1. HfTi3Nb2N6 in P4/mmm: PBEsol average DOS within approximately ±0.4 eV of the Fermi level 0.421 states/eV per atom
2. Au4Al5Zn3 in P-42m: r²SCAN+SOC average DOS within approximately ±0.4 eV of the Fermi level 0.315 states/eV per atom
3. TaNbC2 in P-6, -2.4% biaxial strain in the (0001) plane: LAK average DOS within approximately ±0.4 eV of the Fermi level 0.385 states/eV per atom
4. MgTi4O8 in R-3m, under biaxial strain of +1.6% in the (0001) plane, other dimensions fixed: GFN1-xTB (tight binding) average DOS within approximately ±0.4 eV of the Fermi level 0.727 states/eV per atom
5. W3VS7Se in P3m1: LDA average DOS within approximately ±0.4 eV of the Fermi level 0.208 states/eV per atom, spin polarisation in the vicinity of the Fermi level -8.83 %, maximum local spin moment 0.360 μB
6. Ir2Ni6GeSi3 in Pm: AM05 (remark: doubtful: the average over energy may be far from the value at the Fermi level itself, and can even change the other way) average DOS within approximately ±0.4 eV of the Fermi level 0.437 states/eV per atom
7. Pd3Cd7 in Im-3m, at the lattice parameters of Pd3Ga7: LAK average DOS within approximately ±0.4 eV of the Fermi level 0.305 states/eV per atom
8. NbWCN in P3m1, +1.2% isotropic strain within the (0001) plane: PBE average DOS within approximately ±0.4 eV of the Fermi level 0.412 states/eV per atom, strain energy 6.334 meV/atom, average in-plane normal stress (+ tensile, − compressive) 7.768 GPa